Calculated properties

r²SCAN on HSE06 geometries gives Ge on Ga's site next to a vacancy of Ga in wurtzite GaN (P63mc) (charge 0, spin 1, about C1 symmetry, nucleus: Ga with 4 N at 1.93 to 1.96 Å, 3.33 Å from the atom with the most spin) (remark: the isotropic part lacks core polarization; in a test radical the isotropic part was over 25% off the all-electron value) a Fermi contact term for ⁶⁹Ga of -49.0 MHz and a ⁶⁹Ga anisotropic hyperfine parameter b (A∥ = a + 2b) of 0.60 MHz.